crystal & space group & method & remark & result \\
\hline
ferberite (iron(II) tungstate) & #13 & r2SCAN+U & without scattering by spins & BTE-calculated LTC along the a axis at 300 K using r2SCAN+U 4.93 W m⁻¹ K⁻¹; lattice contribution to the thermal conductivity along b at 300 K (Peierls–Boltzmann equation, r2SCAN with a Hubbard U correction) 3.58 W m⁻¹ K⁻¹; κph ∥ c (300 K, BTE, r2SCAN with Hubbard U) 7.26 W m⁻¹ K⁻¹; lattice thermal conductivity along the most conductive direction at 300 K (BTE, r2SCAN+U) 7.50 W m⁻¹ K⁻¹; average lattice thermal conductivity of the isotopically pure crystal at 300 K (BTE, r2SCAN+U) 5.27 W m⁻¹ K⁻¹ \\
orthorhombic Cu2NiTeO6 & #24 & r2SCAN+U & without scattering by spins & BTE-calculated LTC along the a axis at 300 K using r2SCAN+U 1.39 W m⁻¹ K⁻¹; lattice contribution to the thermal conductivity along b at 300 K (Peierls–Boltzmann equation, r2SCAN with a Hubbard U correction) 1.31 W m⁻¹ K⁻¹; κph ∥ c (300 K, BTE, r2SCAN with Hubbard U) 1.40 W m⁻¹ K⁻¹; lattice thermal conductivity along the most conductive direction at 300 K (BTE, r2SCAN+U) 1.40 W m⁻¹ K⁻¹; average lattice thermal conductivity of the isotopically pure crystal at 300 K (BTE, r2SCAN+U) 1.37 W m⁻¹ K⁻¹ \\
monoclinic SrCu(SeO3)2 & #15 & r2SCAN+U & without scattering by spins & BTE-calculated LTC along the a axis at 300 K using r2SCAN+U 2.13 W m⁻¹ K⁻¹; lattice contribution to the thermal conductivity along b at 300 K (Peierls–Boltzmann equation, r2SCAN with a Hubbard U correction) 3.57 W m⁻¹ K⁻¹; κph ∥ c (300 K, BTE, r2SCAN with Hubbard U) 2.65 W m⁻¹ K⁻¹; lattice thermal conductivity along the most conductive direction at 300 K (BTE, r2SCAN+U) 3.57 W m⁻¹ K⁻¹; average lattice thermal conductivity of the isotopically pure crystal at 300 K (BTE, r2SCAN+U) 2.79 W m⁻¹ K⁻¹ \\
CrSbO4 & Cmmm & r2SCAN+U & without scattering by spins & BTE-calculated LTC along the a axis at 300 K using r2SCAN+U 45.79 W m⁻¹ K⁻¹; lattice contribution to the thermal conductivity along b at 300 K (Peierls–Boltzmann equation, r2SCAN with a Hubbard U correction) 34.77 W m⁻¹ K⁻¹; κph ∥ c (300 K, BTE, r2SCAN with Hubbard U) 75.64 W m⁻¹ K⁻¹; lattice thermal conductivity along the most conductive direction at 300 K (BTE, r2SCAN+U) 75.64 W m⁻¹ K⁻¹; average lattice thermal conductivity of the isotopically pure crystal at 300 K (BTE, r2SCAN+U) 52.83 W m⁻¹ K⁻¹ \\
monoclinic Ba2SrY2Cu2PtO10 & #12 & r2SCAN+U & without scattering by spins & BTE-calculated LTC along the a axis at 300 K using r2SCAN+U 3.49 W m⁻¹ K⁻¹; lattice contribution to the thermal conductivity along b at 300 K (Peierls–Boltzmann equation, r2SCAN with a Hubbard U correction) 4.28 W m⁻¹ K⁻¹; κph ∥ c (300 K, BTE, r2SCAN with Hubbard U) 3.96 W m⁻¹ K⁻¹; lattice thermal conductivity along the most conductive direction at 300 K (BTE, r2SCAN+U) 4.28 W m⁻¹ K⁻¹; average lattice thermal conductivity of the isotopically pure crystal at 300 K (BTE, r2SCAN+U) 3.83 W m⁻¹ K⁻¹ \\
CuMnO2 & C2/m & r2SCAN+U & without scattering by spins & BTE-calculated LTC along the a axis at 300 K using r2SCAN+U 10.44 W m⁻¹ K⁻¹; lattice contribution to the thermal conductivity along b at 300 K (Peierls–Boltzmann equation, r2SCAN with a Hubbard U correction) 28.91 W m⁻¹ K⁻¹; κph ∥ c (300 K, BTE, r2SCAN with Hubbard U) 30.47 W m⁻¹ K⁻¹; lattice thermal conductivity along the most conductive direction at 300 K (BTE, r2SCAN+U) 31.16 W m⁻¹ K⁻¹; average lattice thermal conductivity of the isotopically pure crystal at 300 K (BTE, r2SCAN+U) 23.69 W m⁻¹ K⁻¹ \\
rhombohedral CeNi(BO3)2 & #148 & r2SCAN+U & without scattering by spins & BTE-calculated LTC along the a axis at 300 K using r2SCAN+U 5.59 W m⁻¹ K⁻¹; lattice contribution to the thermal conductivity along b at 300 K (Peierls–Boltzmann equation, r2SCAN with a Hubbard U correction) 5.59 W m⁻¹ K⁻¹; κph ∥ c (300 K, BTE, r2SCAN with Hubbard U) 5.20 W m⁻¹ K⁻¹; lattice thermal conductivity along the most conductive direction at 300 K (BTE, r2SCAN+U) 5.59 W m⁻¹ K⁻¹; average lattice thermal conductivity of the isotopically pure crystal at 300 K (BTE, r2SCAN+U) 5.52 W m⁻¹ K⁻¹ \\
alpha-NiMoO4 & C2/m & r2SCAN+U & without scattering by spins & BTE-calculated LTC along the a axis at 300 K using r2SCAN+U 5.18 W m⁻¹ K⁻¹; lattice contribution to the thermal conductivity along b at 300 K (Peierls–Boltzmann equation, r2SCAN with a Hubbard U correction) 4.29 W m⁻¹ K⁻¹; κph ∥ c (300 K, BTE, r2SCAN with Hubbard U) 5.57 W m⁻¹ K⁻¹; lattice thermal conductivity along the most conductive direction at 300 K (BTE, r2SCAN+U) 5.60 W m⁻¹ K⁻¹; average lattice thermal conductivity of the isotopically pure crystal at 300 K (BTE, r2SCAN+U) 5.06 W m⁻¹ K⁻¹ \\
tetragonal SrV4O9 & #85 & r2SCAN+U & without scattering by spins & BTE-calculated LTC along the a axis at 300 K using r2SCAN+U 8.76 W m⁻¹ K⁻¹; lattice contribution to the thermal conductivity along b at 300 K (Peierls–Boltzmann equation, r2SCAN with a Hubbard U correction) 8.76 W m⁻¹ K⁻¹; κph ∥ c (300 K, BTE, r2SCAN with Hubbard U) 3.48 W m⁻¹ K⁻¹; lattice thermal conductivity along the most conductive direction at 300 K (BTE, r2SCAN+U) 8.76 W m⁻¹ K⁻¹; average lattice thermal conductivity of the isotopically pure crystal at 300 K (BTE, r2SCAN+U) 7.05 W m⁻¹ K⁻¹ \\
BaCu2O2 & I41/amd & r2SCAN+U & - & BTE-calculated LTC along the a axis at 300 K using r2SCAN+U 2.90 W m⁻¹ K⁻¹; lattice contribution to the thermal conductivity along b at 300 K (Peierls–Boltzmann equation, r2SCAN with a Hubbard U correction) 2.90 W m⁻¹ K⁻¹; κph ∥ c (300 K, BTE, r2SCAN with Hubbard U) 2.23 W m⁻¹ K⁻¹; lattice thermal conductivity along the most conductive direction at 300 K (BTE, r2SCAN+U) 2.90 W m⁻¹ K⁻¹; Λ50 (r2SCAN+U phonon BTE, 300 K) 11.3 nm; average lattice thermal conductivity of the isotopically pure crystal at 300 K (BTE, r2SCAN+U) 2.69 W m⁻¹ K⁻¹ \\
BaSr2Y2Cu2PtO10 & Cm & r2SCAN+U & without scattering by spins & BTE-calculated LTC along the a axis at 300 K using r2SCAN+U 1.92 W m⁻¹ K⁻¹; lattice contribution to the thermal conductivity along b at 300 K (Peierls–Boltzmann equation, r2SCAN with a Hubbard U correction) 2.58 W m⁻¹ K⁻¹; κph ∥ c (300 K, BTE, r2SCAN with Hubbard U) 2.33 W m⁻¹ K⁻¹; lattice thermal conductivity along the most conductive direction at 300 K (BTE, r2SCAN+U) 2.58 W m⁻¹ K⁻¹; average lattice thermal conductivity of the isotopically pure crystal at 300 K (BTE, r2SCAN+U) 2.23 W m⁻¹ K⁻¹ \\
beta-iron(II) sulfate & - & r2SCAN+U & without scattering by spins & BTE-calculated LTC along the a axis at 300 K using r2SCAN+U 2.89 W m⁻¹ K⁻¹; lattice contribution to the thermal conductivity along b at 300 K (Peierls–Boltzmann equation, r2SCAN with a Hubbard U correction) 2.32 W m⁻¹ K⁻¹; κph ∥ c (300 K, BTE, r2SCAN with Hubbard U) 2.32 W m⁻¹ K⁻¹; lattice thermal conductivity along the most conductive direction at 300 K (BTE, r2SCAN+U) 2.89 W m⁻¹ K⁻¹; average lattice thermal conductivity of the isotopically pure crystal at 300 K (BTE, r2SCAN+U) 2.53 W m⁻¹ K⁻¹ \\
cubic ZnCoFe4O8 & #216 & r2SCAN+U & without scattering by spins & BTE-calculated LTC along the a axis at 300 K using r2SCAN+U 21.39 W m⁻¹ K⁻¹; lattice contribution to the thermal conductivity along b at 300 K (Peierls–Boltzmann equation, r2SCAN with a Hubbard U correction) 21.39 W m⁻¹ K⁻¹; κph ∥ c (300 K, BTE, r2SCAN with Hubbard U) 21.39 W m⁻¹ K⁻¹; lattice thermal conductivity along the most conductive direction at 300 K (BTE, r2SCAN+U) 21.39 W m⁻¹ K⁻¹; average lattice thermal conductivity of the isotopically pure crystal at 300 K (BTE, r2SCAN+U) 21.55 W m⁻¹ K⁻¹ \\
monoclinic ScCrSbO6 & #9 & r2SCAN+U & without scattering by spins & BTE-calculated LTC along the a axis at 300 K using r2SCAN+U 7.24 W m⁻¹ K⁻¹; lattice contribution to the thermal conductivity along b at 300 K (Peierls–Boltzmann equation, r2SCAN with a Hubbard U correction) 6.81 W m⁻¹ K⁻¹; κph ∥ c (300 K, BTE, r2SCAN with Hubbard U) 5.57 W m⁻¹ K⁻¹; lattice thermal conductivity along the most conductive direction at 300 K (BTE, r2SCAN+U) 7.32 W m⁻¹ K⁻¹; average lattice thermal conductivity of the isotopically pure crystal at 300 K (BTE, r2SCAN+U) 6.56 W m⁻¹ K⁻¹ \\
rhombohedral SrCa2V2O8 & #148 & r2SCAN+U & - & BTE-calculated LTC along the a axis at 300 K using r2SCAN+U 1.59 W m⁻¹ K⁻¹; lattice contribution to the thermal conductivity along b at 300 K (Peierls–Boltzmann equation, r2SCAN with a Hubbard U correction) 1.59 W m⁻¹ K⁻¹; κph ∥ c (300 K, BTE, r2SCAN with Hubbard U) 2.19 W m⁻¹ K⁻¹; lattice thermal conductivity along the most conductive direction at 300 K (BTE, r2SCAN+U) 2.19 W m⁻¹ K⁻¹; Λ50 (r2SCAN+U phonon BTE, 300 K) 2.8 nm; average lattice thermal conductivity of the isotopically pure crystal at 300 K (BTE, r2SCAN+U) 1.79 W m⁻¹ K⁻¹ \\
olivine lithium cobalt arsenate & - & r2SCAN+U & without scattering by spins & BTE-calculated LTC along the a axis at 300 K using r2SCAN+U 1.69 W m⁻¹ K⁻¹; lattice contribution to the thermal conductivity along b at 300 K (Peierls–Boltzmann equation, r2SCAN with a Hubbard U correction) 2.83 W m⁻¹ K⁻¹; κph ∥ c (300 K, BTE, r2SCAN with Hubbard U) 2.57 W m⁻¹ K⁻¹; lattice thermal conductivity along the most conductive direction at 300 K (BTE, r2SCAN+U) 2.83 W m⁻¹ K⁻¹; average lattice thermal conductivity of the isotopically pure crystal at 300 K (BTE, r2SCAN+U) 2.37 W m⁻¹ K⁻¹ \\
cubic barium zinc tungstate & #225 & r2SCAN+U & - & BTE-calculated LTC along the a axis at 300 K using r2SCAN+U 4.46 W m⁻¹ K⁻¹; lattice contribution to the thermal conductivity along b at 300 K (Peierls–Boltzmann equation, r2SCAN with a Hubbard U correction) 4.46 W m⁻¹ K⁻¹; κph ∥ c (300 K, BTE, r2SCAN with Hubbard U) 4.46 W m⁻¹ K⁻¹; lattice thermal conductivity along the most conductive direction at 300 K (BTE, r2SCAN+U) 4.46 W m⁻¹ K⁻¹; Λ50 (r2SCAN+U phonon BTE, 300 K) 10.6 nm; average lattice thermal conductivity of the isotopically pure crystal at 300 K (BTE, r2SCAN+U) 4.48 W m⁻¹ K⁻¹ \\
rhombohedral ZnMnF6 & #148 & r2SCAN+U & without scattering by spins & BTE-calculated LTC along the a axis at 300 K using r2SCAN+U 4.77 W m⁻¹ K⁻¹; lattice contribution to the thermal conductivity along b at 300 K (Peierls–Boltzmann equation, r2SCAN with a Hubbard U correction) 4.77 W m⁻¹ K⁻¹; κph ∥ c (300 K, BTE, r2SCAN with Hubbard U) 6.52 W m⁻¹ K⁻¹; lattice thermal conductivity along the most conductive direction at 300 K (BTE, r2SCAN+U) 6.52 W m⁻¹ K⁻¹; average lattice thermal conductivity of the isotopically pure crystal at 300 K (BTE, r2SCAN+U) 5.37 W m⁻¹ K⁻¹ \\
monoclinic Gd2W4O15 & #14 & r2SCAN+U & without scattering by spins & BTE-calculated LTC along the a axis at 300 K using r2SCAN+U 1.17 W m⁻¹ K⁻¹; lattice contribution to the thermal conductivity along b at 300 K (Peierls–Boltzmann equation, r2SCAN with a Hubbard U correction) 1.14 W m⁻¹ K⁻¹; κph ∥ c (300 K, BTE, r2SCAN with Hubbard U) 0.83 W m⁻¹ K⁻¹; lattice thermal conductivity along the most conductive direction at 300 K (BTE, r2SCAN+U) 1.17 W m⁻¹ K⁻¹; average lattice thermal conductivity of the isotopically pure crystal at 300 K (BTE, r2SCAN+U) 1.04 W m⁻¹ K⁻¹ \\
tetragonal CaCu2O4 & #88 & r2SCAN+U & - & BTE-calculated LTC along the a axis at 300 K using r2SCAN+U 15.11 W m⁻¹ K⁻¹; lattice contribution to the thermal conductivity along b at 300 K (Peierls–Boltzmann equation, r2SCAN with a Hubbard U correction) 15.11 W m⁻¹ K⁻¹; κph ∥ c (300 K, BTE, r2SCAN with Hubbard U) 20.03 W m⁻¹ K⁻¹; lattice thermal conductivity along the most conductive direction at 300 K (BTE, r2SCAN+U) 20.03 W m⁻¹ K⁻¹; Λ50 (r2SCAN+U phonon BTE, 300 K) 60.1 nm; average lattice thermal conductivity of the isotopically pure crystal at 300 K (BTE, r2SCAN+U) 16.96 W m⁻¹ K⁻¹ \\
monoclinic MnTi2O2(PO4)2 & #14 & r2SCAN+U & without scattering by spins & BTE-calculated LTC along the a axis at 300 K using r2SCAN+U 4.32 W m⁻¹ K⁻¹; lattice contribution to the thermal conductivity along b at 300 K (Peierls–Boltzmann equation, r2SCAN with a Hubbard U correction) 3.59 W m⁻¹ K⁻¹; κph ∥ c (300 K, BTE, r2SCAN with Hubbard U) 3.82 W m⁻¹ K⁻¹; lattice thermal conductivity along the most conductive direction at 300 K (BTE, r2SCAN+U) 4.74 W m⁻¹ K⁻¹; average lattice thermal conductivity of the isotopically pure crystal at 300 K (BTE, r2SCAN+U) 4.04 W m⁻¹ K⁻¹ \\
triclinic CuZn2V2O8 & #2 & r2SCAN+U & without scattering by spins & BTE-calculated LTC along the a axis at 300 K using r2SCAN+U 7.00 W m⁻¹ K⁻¹; lattice contribution to the thermal conductivity along b at 300 K (Peierls–Boltzmann equation, r2SCAN with a Hubbard U correction) 5.96 W m⁻¹ K⁻¹; κph ∥ c (300 K, BTE, r2SCAN with Hubbard U) 4.56 W m⁻¹ K⁻¹; lattice thermal conductivity along the most conductive direction at 300 K (BTE, r2SCAN+U) 7.51 W m⁻¹ K⁻¹; average lattice thermal conductivity of the isotopically pure crystal at 300 K (BTE, r2SCAN+U) 5.82 W m⁻¹ K⁻¹ \\
monoclinic CoTi2O2(PO4)2 & #14 & r2SCAN+U & without scattering by spins & BTE-calculated LTC along the a axis at 300 K using r2SCAN+U 5.14 W m⁻¹ K⁻¹; lattice contribution to the thermal conductivity along b at 300 K (Peierls–Boltzmann equation, r2SCAN with a Hubbard U correction) 4.22 W m⁻¹ K⁻¹; κph ∥ c (300 K, BTE, r2SCAN with Hubbard U) 4.57 W m⁻¹ K⁻¹; lattice thermal conductivity along the most conductive direction at 300 K (BTE, r2SCAN+U) 5.55 W m⁻¹ K⁻¹; average lattice thermal conductivity of the isotopically pure crystal at 300 K (BTE, r2SCAN+U) 4.78 W m⁻¹ K⁻¹ \\
alpha-copper(II) orthovanadate & #2 & r2SCAN+U & without scattering by spins & BTE-calculated LTC along the a axis at 300 K using r2SCAN+U 3.29 W m⁻¹ K⁻¹; lattice contribution to the thermal conductivity along b at 300 K (Peierls–Boltzmann equation, r2SCAN with a Hubbard U correction) 2.16 W m⁻¹ K⁻¹; κph ∥ c (300 K, BTE, r2SCAN with Hubbard U) 3.10 W m⁻¹ K⁻¹; lattice thermal conductivity along the most conductive direction at 300 K (BTE, r2SCAN+U) 4.13 W m⁻¹ K⁻¹; average lattice thermal conductivity of the isotopically pure crystal at 300 K (BTE, r2SCAN+U) 2.83 W m⁻¹ K⁻¹ \\